{"compound": "intermetallic MgSc2Ir(1 1 0)", "space_group": "No. 123", "system": "4.4 Å thick film", "method": "HSE03", "DOS near EF (about ±0.2 eV) [states/eV per atom]": 0.850}
{"compound": "VHf2Se4S2", "space_group": "No. 12", "method": "DFT-HSE06", "net spin moment [μB per atom]": 0.1}
{"compound": "intermetallic PtPd3Au2(1 1 0)", "space_group": "No. 123", "system": "11.9 Å thick film", "method": "DFT-r2SCAN", "surface energy σ [J m⁻²]": 1.6}
{"compound": "strontium calcium hafnium oxide SrCa3Hf4O12", "space_group": "No. 6", "method": "DFT-HSE06", "calculated largest energy gap near the Fermi level [eV]": 6.072, "calculated HOMO-LUMO gap [eV]": 6.072}
{"compound": "lanthanum platinum arsenide La2PtAs2", "space_group": "No. 194", "system": "(10-10)-oriented surface, 15.0 Å thick film", "method": "DFT-r2SCAN", "surface energy σ [J m⁻²]": 1.3}
{"compound": "intermetallic Hf4ZrRh", "space_group": "No. 123", "system": "hafnium-site yttrium (Y_Hf) (12-fold site), 12.5% Y substitution", "method": "DFT-r2SCAN", "DOS near EF (about ±0.4 eV) [states/eV per atom]": 1.075}
{"compound": "BiSF", "system": "sulfur-site oxygen (O_S) in a sheet, 14.3% O substitution", "method": "HSEsol", "remark": "doubtful", "ionization energy [eV]": 7.6}
{"compound": "intermetallic Pd2AuCu2", "space_group": "No. 63", "method": "r2SCAN+D3(BJ)", "DOS near EF (about ±0.4 eV) [states/eV per atom]": 0.499}
{"compound": "intermetallic YPdZn", "space_group": "No. 157", "system": "zinc-site indium (In_Zn), 1 in every 9 substituted", "method": "DFT-PBEsol", "DOS near EF (about ±0.4 eV) [states/eV per atom]": 0.650}
{"compound": "Sr4Pb4S4Te3Se", "space_group": "No. 160", "method": "MACE-MPA-0 (machine-learned potential)", "mean atomic volume [Å³ per atom]": 31}
{"compound": "SbSe2", "space_group": "No. 12", "method": "r2SCAN+D3(BJ)", "calculated E_gap [eV]": 0.9}
{"compound": "ZrBrCl", "system": "chlorine-site selenium (Se_Cl) in a sheet, 12.5% Se substitution", "method": "DFT-PBEsol", "calculated HOMO-LUMO gap [eV]": 0.059}
{"compound": "BaSr2Mn2Si4O14", "space_group": "No. 5", "system": "neutral manganese vacancy (V_Mn) (10-fold site), 46-atom simulation cell, with respect to the elemental phases", "method": "DFT-PBEsol", "energy of formation [eV]": 4.1}
{"compound": "lithium tantalum niobium oxide Li2TaNbO6", "space_group": "No. 25", "system": "oxygen-site fluorine (F_O) (next to 1 Nb), 1 in every 18 substituted", "method": "DFT-r2SCAN", "remark": "doubtful", "M_tot per cell [Bohr magnetons]": 0.111, "largest local spin magnetic moment μ_spin [Bohr magnetons]": 0.032}
{"compound": "stibnite antimony sulfide", "system": "antimony-site palladium (Pd_Sb) (5-fold site), 1 in every 16 substituted", "method": "r2SCAN+rVV10", "lattice parameter along the a axis [Å]": 11.48, "cell length b [Å]": 3.809, "unit cell dimension c [Å]": 11.21, "average distance from the dopant site to its 5 nearest neighbors [Å]": 2.425, "ΔV_atom/V_atom [%]": -0.710}
{"compound": "CsAgF3", "space_group": "Cmmm", "system": "neutral F vacancy (site 1 of 2), 30-atom cell", "method": "DFT-r2SCAN", "DOS near EF (about ±0.4 eV) [states/eV per atom]": 0.275}
{"compound": "Sc2Zr2Fe2Si3Ge", "space_group": "No. 8", "method": "MACE-MPA-0 (machine-learned potential)", "Voigt–Reuss–Hill shear modulus [GPa]": 73.40, "Hill Young's modulus EH [GPa]": 185.1, "highest Γ-point phonon frequency of the simulation cell [cm-1]": 403.6, "mixing enthalpy with respect to C2/m ScZrFeGe2 and C2/m ScZrFeSi2 [meV/atom]": 17.22, "Poisson's ratio from the Hill-averaged bulk and shear moduli": 0.261, "longitudinal acoustic velocity (polycrystalline average) [km/s]": 6.416}
{"compound": "calcium cobalt rhodium oxide Ca3CoRhO6", "space_group": "No. 167", "system": "rhodium-site indium (In_Rh), 1 in every 4 substituted", "method": "DFT-r2SCAN", "M_tot per cell [Bohr magnetons]": 16, "largest local spin magnetic moment μ_spin [Bohr magnetons]": 2.897}
{"compound": "TaWMo3", "space_group": "Cm", "system": "(010) surface, 8.9 Å film", "method": "PET-OMAD-S (machine-learned potential)", "surface energy σ [J m⁻²]": 3.1}
{"compound": "tantalum vanadium nitride Ta3VN4", "space_group": "No. 187", "system": "(11-20)-oriented surface, 4.3 Å thick film", "method": "DFT-HSE06", "calculated E_gap [eV]": 0.0}
{"compound": "YSc2N3", "space_group": "P21/m", "system": "(100) surface, 11.3 Å film", "method": "DFT-r2SCAN", "calculated E_gap [eV]": 0.5}
{"compound": "intermetallic CoCu6", "space_group": "No. 148", "method": "EAM (force field)", "mean atomic volume [Å³ per atom]": 12}
{"compound": "RuFeTe4", "space_group": "P2/m", "system": "neutral Ru vacancy, 24-atom cell", "method": "DFT-r2SCAN", "mean outward relaxation of the nearest neighbours around the defect [Å]": 0.023, "displacement d_max of the most displaced host atom [Å]": 0.057}
{"compound": "scheelite calcium tungstate", "system": "calcium-site magnesium (Mg_Ca), 10% Mg substitution", "method": "LAK", "calculated largest energy gap near the Fermi level [eV]": 4.691, "calculated HOMO-LUMO gap [eV]": 4.691}